DFT results

[HSE06] Ca2NCl in P63/mmc, (11-20) surface, 9.0 Å film: E_surf = 0.96 J m⁻²
[MACE-MPA-0 (machine-learned potential)] In3PAs2(10-10) slab in #164, 3.4 Å thick layer: E_surf = 0.37 J m⁻²
[PBEsol] Au3Sb2 in P-3m1, (10-11) surface, 9.5 Å film: E_surf = 0.38 J m⁻²
[r²SCAN+SOC] Sc4Zr in I4/m, (110) surface, 5.1 Å film (remark: doubtful: it includes the strain energy of another functional's geometry): E_surf = 1.39 J m⁻²
[r²SCAN] Ag2O3(110) slab in #43, 8.1 Å thick layer: E_surf = 0.97 J m⁻²
[LDA] Al2GaAg3(010) slab in #59, 13.1 Å thick layer (remark: doubtful: it includes the strain energy of another functional's geometry): E_surf = 1.13 J m⁻²
[MACE-MPA-0 (machine-learned potential)] SnLaSbO6(11-20) slab in #149, 5.3 Å thick layer: E_surf = 1.11 J m⁻²
[PET-MAD-S 1.6 (machine-learned potential)] B4P2AsSb(010) slab in #8, 5.0 Å thick layer: E_surf = 1.51 J m⁻²
[HISS] Ga4BAs4Sb in R3m, (11-20) surface, 7.9 Å film (remark: doubtful: it includes the strain energy of another functional's geometry): E_surf = 0.48 J m⁻²
[optB88-vdW] HfZr2TiN4 in P4mm, (110) surface, 4.5 Å film (remark: doubtful: it includes the strain energy of another functional's geometry): E_surf = 1.71 J m⁻²
[BEEF-vdW] ZnPt5Rh4(101) slab in #123, 10.8 Å thick layer (remark: doubtful: it includes the strain energy of another functional's geometry): E_surf = 1.91 J m⁻²
[HSE12s] HfNb11 in Cmmm, (010) surface, 20.9 Å film (remark: doubtful: it includes the strain energy of another functional's geometry): E_surf = 2.33 J m⁻²
[HSE06] Sc4GaN5 in Immm, (010) surface, 8.9 Å film (remark: doubtful: it includes the strain energy of another functional's geometry): E_surf = 1.16 J m⁻²
[PBEsol] TiHf2Mg2(110) slab in #139, 8.5 Å thick layer: E_surf = 1.54 J m⁻²
[r²SCAN] NiPtFe4(110) slab in #47, 4.2 Å thick layer (remark: doubtful): E_surf = 2.02 J m⁻²
[BLYP+D3] Al4InAs3Sb2(010) slab in #8, 4.2 Å thick layer (remark: doubtful: it includes the strain energy of another functional's geometry): E_surf = 0.65 J m⁻²
[PBEsol] CaNiAl in Pbcm, (010) surface, 15.0 Å film: E_surf = 1.50 J m⁻²
[PBEsol] SnFe2U2(100) slab in #127, 3.6 Å thick layer (remark: doubtful): E_surf = 1.91 J m⁻²
[HSE06] Zn2CuAg(100) slab in #119, 3.7 Å thick layer (remark: doubtful: it includes the strain energy of another functional's geometry): E_surf = 1.06 J m⁻²
[r²SCAN+SOC] InCuAg2Se4(100) slab in #121, 14.2 Å thick layer (remark: doubtful: it includes the strain energy of another functional's geometry): E_surf = 0.30 J m⁻²
[PBEsol] Ti6CN2(001) slab in #136, 18.2 Å thick layer: E_surf = 2.99 J m⁻²
[PBEsol] GaIn2Mg5(100) slab in #139, 8.9 Å thick layer: E_surf = 0.68 J m⁻²
[LDA] Mg4CuGa in C2/c, (001) surface, 4.8 Å film (remark: doubtful: it includes the strain energy of another functional's geometry): E_surf = 1.11 J m⁻²
[r²SCAN+SOC] Zn2IrMg2(001) slab in #15, 13.2 Å thick layer (remark: doubtful: it includes the strain energy of another functional's geometry): E_surf = 1.24 J m⁻²